formula & space group & case & functional & remark & result \\
\hline
MnGa3 & P42/mnm & - & PBEsol & - & computed energy band gap 0.00 eV \\
AgIn5S4Se4 & P-42m & Zr_{In} center (next to 2 S and 2 Se), 1/10 substitution & MACE-MPA-0+D3(BJ) (machine-learned potential) & - & energy of substitution -1.50 eV \\
La3IrNi2Zn3 & P-62m & (10-10) surface, 6.2 Å film & HSE06 & - & computed energy band gap 0.00 eV \\
Ni2CuAl(110) & Pmmm & thickness t = 8.2 Å & r²SCAN & - & mean distance to the closest neighbouring atom 2.424 Å; film thickness (nucleus to nucleus) 6.444 Å; shortest interatomic distance 2.389 Å \\
LaZnAs2 & - & (100) film, about 8 Å thick (on the ordered crystal's own axes), with Ag for the outermost Zn & mBEEF & - & near-Fermi-level density of states (DOS, window half-width ≈ 0.2 eV) 0.510 states/eV per atom \\
YSc2PtGa3Ge2(010) & Amm2 & thickness t = 5.9 Å & r²SCAN & - & surface energy 1.07 J m-2 \\
LiFeCl4(100) & I-4 & thickness t = 11.1 Å & HSE03 & - & E_vac − E_CBM 5.89 eV \\
Ta2W & - & (110) thin film, approximately 9 Å thick, {611} in cubic notation, with niobium replacing the outermost tungsten & PBEsol & - & mean distance to the closest neighbouring atom 2.661 Å; thickness between the outermost atoms 8.697 Å; nearest-neighbour distance from a substitution site to the rest of the slab 2.601 Å \\
MgCd2SeTe2 & C2 & neutral Cd interstitial, 24-atom cell & PBEsol & doubtful: the result may have an error that comes from the set-up or the analysis & maximum atomic displacement in the host lattice 3.324 Å \\
CoPt5(010) & Cmmm & thickness t = 5.8 Å & HSE06 & - & magnetic moment 0.55 μ_B/atom \\
Ni3Cu7(010) & C2/m & thickness t = 5.3 Å & HSE06 & - & computed energy band gap 0.00 eV \\
Mg4CoIr3Sn4 & I-42m & - & MACE-MPA-0 (machine-learned potential) & - & enthalpy of formation -0.28 eV/atom \\